DFT results

clean W(110), surface W atom (bonded to 10 W, and to Cl of the adsorbate; level with the adsorbate-free surface's top heavy atom; one of 2 alike) beside reacted ClF3 (split into Cl (on W) and 3 × F (on W)), coverage 0.88 × 10¹⁴ cm⁻²; r²SCAN ΔSCF on r²SCAN+rVV10 geometries (remark: its lab check passed, but had no case like this; other products may be lower); binding energy of the W 4f7/2 photoemission line (zero at the Fermi level, calibrated using one measured line) 31.20 eV; ΔBE(W 4f7/2) vs. the substrate peak -0.19 eV; ΔBE_initial(W 4f7/2) vs. substrate peak 0.00 eV; final-state contribution to the W 4f7/2 core-level shift relative to the substrate peak -0.19 eV